Simulation summary

Formula	System	Functional	Remark	E_seg at the TiN fracture surface vs. a bulk MoSi2 substitutional site (negative = bound) [eV]
Mg substituting for Mo at the coincidence interface of tetragonal MoSi2(110) with Ti-terminated TiN(111)	solute coverage 1 atom per 0.71 nm², 4:9 coincidence cell, 0.1° rotation, TiN strained 0.9% and 0.6%	r²SCAN	not checked against measurements; an idealized interface, with no sites tried inside the TiN; the conductor would break within itself first	-2.18